Q: What does r2SCAN+rVV10 give for Ag2Ta2Se5 in P2_1/c?
A: The formation enthalpy is -0.6 eV per atom.

Task: estimate the r2SCAN result for a (0001) slab of Mg2Mn3O8 in R-3m.
Answer: surface energy γ 1.0 J m⁻²

Q: What does r2SCAN+rVV10 give for Bi2SnO4 in P4mm?
A: The net magnetic moment μ is 0.0 μ_B/atom.

Q: What does r2SCAN+U+rVV10 give for BiCoGaO6 in P1?
A: The formation enthalpy is -1.2 eV per atom.